Computed values

We ran r²SCAN+rVV10 on KPbGaTe3 in Cmcm and found that its nearest neighbours (Ga–Te) is 2.59 Å, its nearest neighbours (Pb–Te) is 3.18 Å and its nearest neighbours (K–Te) is 3.57 Å.
When PdSeO3 in C2/m is calculated with r²SCAN+rVV10, the electron effective mass is 1.20 electron masses.
We ran r²SCAN on Ta2AuZn in Cmm2 and found that its interband ε2 (3 eV) is 13 and its interband ε2 (5 eV) is 12.
We ran r²SCAN on Al2GaZn in P4/mmm and found that its formation energy is 0.1 eV per atom.
We ran r²SCAN on IrRuVMg in F-43m and found that its volume is 14 Å³ per atom.
We ran r²SCAN shifted to the HSE06 gap on HgGa2O4 in Fd-3m and found that its direct absorption at 589 nm is 0.00 per μm and its efficiency of an ideal solar cell 0.5 μm thick by direct absorption is 17.9 %.
We ran r²SCAN+rVV10 on MnCdMgTe3 in P3m1 and found that its energy above hull is 17 meV/atom, its cohesive energy is 3.04 eV/atom, its density is 4.82 g/cm³ and its formation energy with spin-orbit coupling is -0.679 eV/atom.
We ran r²SCAN on LiN in Immm and found that its states at the Fermi level per eV per atom of its element (N 2p) is 0.32.